Task: estimate the HSE06-D3(BJ) on r2SCAN+rVV10 geometries result for a bilayer of MoSiGeN4 (N-Si-N-Mo-N-Ge-N from the bottom) on WSi2N4 in AbBcBbA AcCbCcA stacking (sites lettered from the bottom, anions in capitals, strained to a common lattice) (remark: not checked against measurements; sensitive to the layer spacing, which this method didn't relax).
Answer: E − E(AbBcBbA BaAcAaB) 122.81 meV per unit cell

Task: estimate the HSE06-D3(BJ) on r2SCAN+rVV10 geometries result for a bilayer of MoSiGeN4 (N-Ge-N-Mo-N-Si-N from the bottom) on MoSi2N4 midway between AbBcBbA BaAcAaB and AbBcBbA CbBaBbC stacking (stacking written from the bottom layer up, anion sites capitalized, lattice mismatch fully accommodated by strain) (remark: not checked against measurements; sensitive to the layer spacing, which this method didn't relax).
Answer: E − E(AbBcBbA BaAcAaB) 46.10 meV per unit cell

Task: estimate the optB86b-vdW result for a bilayer of MoSiGeN4 (N-Si-N-Mo-N-Ge-N from the bottom) on MoSiGeN4 (N-Ge-N-Mo-N-Si-N from the bottom) in AbBcBbA CbBaBbC stacking (sites lettered from the bottom, anions in capitals) (remark: not checked against measurements).
Answer: E − E(AbBcBbA BaAcAaB) 47.77 meV per unit cell, vertical separation between the closest atomic planes of neighboring layers 3.124 angstrom, rigid-layer shear mode frequency 8.3 1/cm and interlayer breathing frequency ω_LB in the rigid-layer model 27.9 1/cm